Computed values

With DFT (PBE), we obtain for TaRhCo2 in P4/mmm ((100)-plane biaxial strain: +0.75%) a mean atomic volume of 13.1 A^3/atom.